Computed values

When polar orthorhombic (Pca21) ZrO2 with Ga on 12.5% of the cation sites and compensating vacancies on 3.12% of the O sites (clamped to the polar phase's (001) plane at +2% biaxial strain, in its own lowest orientation, one quasi-random Zr28Ga4O62 cell) is calculated with r2SCAN meta-GGA (remark: not checked against measurements; the best-oriented polar phase is strongly distorted), the E − E(monoclinic film) is 25.8 meV per formula unit. When Al/Ta-codoped ZrO$_2$ in the antipolar Pbca phase, 6.25 cation% Al and 6.25 cation% Ta (+2% biaxial strain relative to the polar phase's (001) plane, lowest-energy orientation for this phase, one Zr$_{28}$Al$_2$Ta$_2$O$_{64}$ SQS cell) is calculated with r2SCAN+rVV10 (remark: not checked against measurements), the E − E(monoclinic film) is 77.3 meV per formula unit. We ran DFT (PBEsol) on polar orthorhombic (Pca21) ZrO$_2$ with La on 12.5% of the cation sites and compensating vacancies on 3.12% of the O sites (-2% biaxial strain relative to the polar phase's (001) plane, lowest-energy orientation for this phase, one Zr$_{28}$La$_4$O$_{62}$ SQS cell) (remark: not checked against measurements; the best-oriented polar phase is strongly distorted) and found that its E − E(monoclinic film) is -33.5 meV per formula unit.